DFT results

Q: What does r2SCAN+rVV10 give for a perovskite cell of 8 SrZrO<sub>3</sub> units with 4 of its zirconium atoms replaced by hafnium (one quasi-random cell, stress-free, space group P-1) (remark: not checked against measurements)?
A: The average distance from Sr to its bonded neighbors is 2.679 angstrom, the min. Sr bond length is 2.502 angstrom, the ECN of Sr is 8, the maximum displacement d<sub>max</sub> of Sr from its ideal site is 0.18 angstrom, the average distance from Zr to its bonded neighbors is 2.094 angstrom and the min. Zr bond length is 2.090 angstrom.

Q: What does r2SCAN+rVV10 give for 4 Be_Sr in 16-formula-unit wurtzite SrO (one quasi-random cell, stress-free, space group P1) (remark: not checked against measurements; the wurtzite cell is probably only metastable; the wurtzite cell's phonons weren't tested)?
A: The average distance from Sr to its bonded neighbors is 2.461 angstrom, the ECN of Sr is 4.7, the average distance from Be to its bonded neighbors is 1.568 angstrom and the ECN of Be is 3.